DFT results

- Al1 Fe1 Hf1 Ru1 (#216): HSE06 hybrid DFT (remark: without LO-TO splitting) highest optical phonon frequency at Γ 240 cm⁻¹
- Cd1 Pb1 Se4 Sn2 (#10), ε_biax = +0.8% in the (001) plane: PET-OMAD-S (machine-learned potential) (remark: without LO-TO splitting) highest optical phonon frequency at Γ 146 cm⁻¹